crystal, symmetry, system, method, remark, lowest mode-I Griffith critical stress intensity K_G among all crack-front directions [MPa m^0.5], Griffith K_Ic for the toughest crack-front direction [MPa m^0.5]
TaN, P-62m, "cleavage on the (11-20) plane, ε-phase structure", r²SCAN, "this method missed its lab check; may depend on the slab's thickness; r2SCAN probably overstates the clean faces' magnetism; the clean faces are a reconstruction, which may need heat to form; leaves out plastic flow and lattice trapping", 1.54, 1.62
SiO2, P3121, "cleavage on the (10-10) plane, α-quartz structure", r²SCAN, "this method missed its lab check; the slab may have begun to change phase, so it may depend on the thickness; may depend on the slab's thickness; leaves out plastic flow and lattice trapping", 0.389, 0.42
CuAu, P4/mmm, "(111) cleavage, L1₀ structure", r²SCAN, this method missed its lab check; leaves out plastic flow and lattice trapping, 0.397, 0.508
ZrSi2, Cmcm, "(100) cleavage, C49 structure, axes c < a < b", r²SCAN, this method missed its lab check; r2SCAN probably overstates the clean faces' magnetism; leaves out plastic flow and lattice trapping, 0.94, 0.98
ZrN, Fm-3m, (210) cleavage, r²SCAN, this method missed its lab check; r2SCAN probably overstates the clean faces' magnetism; leaves out plastic flow and lattice trapping, 1.31, 1.35
TiAl, P4/mmm, "(110) cleavage, L1₀ structure", r²SCAN, this method missed its lab check; r2SCAN probably overstates the clean faces' magnetism; leaves out plastic flow and lattice trapping, 0.84, 0.94